DFT results

| Crystal | Method | Remark | Result |
|---|---|---|---|
| crystalline Hf3NbN4 on an a-HfSiO4 substrate | r²SCAN with HSE06 band edges | a learned potential made the glass; doubtful | barrier height Φ_Bp 3.878 eV |
| crystalline IrTa on an a-Al2O3 substrate, with 2 O/nm² at the interface | r²SCAN with HSE06 band edges | a learned potential made the glass; doubtful | barrier height Φ_Bp 4.029 eV |
| a-Al0.6Zr0.4O1.7 in contact with 4H-SiC | r²SCAN with hybrid band edges | a learned potential made the glass | hole barrier height 2.34 eV |
| crystalline Mo3WC4 on an a-ZrO2 substrate | r²SCAN with HSE06 band edges | a learned potential made the glass; doubtful | barrier height Φ_Bp 3.726 eV |
| a-Hf0.6Ta0.4O1.6N0.4 in contact with 4H-SiC | r²SCAN with hybrid band edges | a learned potential made the glass | hole barrier height 1.372 eV |
| crystalline WAlN2 on amorphous HfO2 with 2 O/nm² between them | r²SCAN with HSE06 band edges | a learned potential made the glass; doubtful | barrier height Φ_Bp 4.16 eV |
| crystalline Nb3AlN4 on an a-HfO2 substrate, with 7 O/nm² at the interface | r²SCAN with HSE06 band edges | a learned potential made the glass; doubtful | barrier height Φ_Bp 3.323 eV |
| largely disordered Pb3Al on an a-ZrO2 substrate | r²SCAN with HSE06 band edges | a learned potential made the glass; doubtful | barrier height Φ_Bp 4.001 eV |